When Y2Ru5InSi2 [P4/mbm] is calculated with r2SCAN meta-GGA, the field gradient Vzz (Y) is 8.89 ×10²¹ V/m², the field gradient's asymmetry (Y) is 0.71, the field gradient Vzz (In) is 6.21 ×10²¹ V/m², the field gradient's asymmetry (In) is 0.00, the quadrupole coupling size (In) is 116 MHz and the highest NQR line (In) is 19.3 MHz.